4H-SiC (P63mc, No. 186), Pb replacing Si, 4H, Si h-site, charge state 0, defect density 1e20 cm-3, isotropic average
functional: PBEsol (partly with r²SCAN force constants) + T-matrix and Boltzmann transport
remark: the same calculation in r2SCAN missed its lab check; from a small supercell, whose images affect the defect strongly
lattice thermal conductivity suppression (1 − κ_L/κ_L,0) at room temperature: 69 %
excess thermal resistivity at room temperature: 5.3 m K/kW